According to PET-MAD-S 1.6+D3(BJ) (machine-learned potential), Cu₂CdSiSe₂Te₂ [Fmm2] has a bulk modulus of 59 GPa.
According to DFT (PBEsol), LaAgCuIn3 [P-6m2] has a bulk modulus of 77 GPa.
According to DFT (PBEsol), Ti₆InSn₂ [P6̄2m] has a bulk modulus of 117 GPa.
According to hybrid DFT (HSE06), Sr₄CoAu [P4/mmm] has a bulk modulus of 20 GPa.
According to EAM (force field), TiTaMo₄ [Cmmm] has a bulk modulus of 221 GPa.
At the MACE-MPA-0+D3(BJ) (machine-learned potential) level, Sb₄O₄SeS [Pm] shows a bulk modulus of 25 GPa.
According to PET-OMat-S (machine-learned potential), HgBeS₂ [Cm] has a bulk modulus of 67 GPa.
According to PET-OMAD-S (machine-learned potential), Sr2CaSbCl3 [P4/mmm] has a bulk modulus of 31 GPa.